First-principles data

a Ga vacancy near the SiO₂ interface on both polar faces of GaN (3.9 Å into the GaN from interface 2 (N-face (000-1) GaN against SiO₂), site bonded to 4 N) was studied in HSE06 (remark: one site in one model; not converged with the cell's size; an unsure charge correction; this method missed its lab check), where its effective correlation energy U (charge -2) equals 0.31 eV.